Simulation summary

According to r²SCAN, SrCuN (space group Pnma) has an average QTAIM atomic volume of Sr of 18.6 Å3, an average QTAIM atomic volume of Cu of 18.7 Å3 and an average QTAIM atomic volume of N of 15.9 Å3.
According to r²SCAN, K2PtP2O8 (space group P-3) has an average QTAIM atomic volume of K of 19.5 Å3, an average QTAIM atomic volume of Pt of 12.1 Å3, an average QTAIM atomic volume of P of 2.9 Å3 and an average QTAIM atomic volume of O of 14.9 Å3.
According to r²SCAN, Ga2Cu4Zr3 (space group C2/m) has an average QTAIM atomic volume of Zr of 14.7 Å3, an average QTAIM atomic volume of Cu of 16.3 Å3 and an average QTAIM atomic volume of Ga of 18.0 Å3.
At the r²SCAN+U level, monoclinic V2O3 shows an average QTAIM atomic volume of V of 7.9 Å3 and an average QTAIM atomic volume of O of 11.6 Å3.
According to r²SCAN+rVV10, HoPbCsCl6 (space group P312) has an average QTAIM atomic volume of Cs of 39.8 Å3, an average QTAIM atomic volume of Pb of 24.5 Å3, an average QTAIM atomic volume of Ho of 14.7 Å3 and an average QTAIM atomic volume of Cl of 36.1 Å3.
According to r²SCAN, Mg5InAl (space group C2/c) has an average QTAIM atomic volume of Mg of 10.1 Å3, an average QTAIM atomic volume of In of 52.3 Å3 and an average QTAIM atomic volume of Al of 52.5 Å3.
At the r²SCAN level, PtSiBi (space group C2/m) shows an average QTAIM atomic volume of Pt of 25.1 Å3, an average QTAIM atomic volume of Si of 12.8 Å3 and an average QTAIM atomic volume of Bi of 26.4 Å3.
According to r²SCAN, Rh6SrSb3As (space group P-6m2) has an average QTAIM atomic volume of Sr of 16.9 Å3, an average QTAIM atomic volume of Rh of 17.5 Å3, an average QTAIM atomic volume of Sb of 19.7 Å3 and an average QTAIM atomic volume of As of 13.9 Å3.